## amorphous InGaZnO₄, Ga atom (bonded to 4 O; 3.79 Å from the defect) at an O vacancy (charge 0; the missing O was bonded to 1 In, 1 Ga and 1 Zn; nearest metals Zn at 1.7 Å, Ga at 1.7 Å, In at 2.5 Å, Ga at 2.6 Å and In at 2.9 Å)
DFT-r2SCAN results
remark: not checked against measurements; a learned potential made the glass; includes a lasting rearrangement of the glass; with the core hole its sign may differ
initial-state chemical shift of the Ga 1s binding energy from its mean in the defect-free film: -0.14 eV
initial-state chemical shift of the Ga 1s XPS binding energy from the same atom's defect-free value: -0.20 eV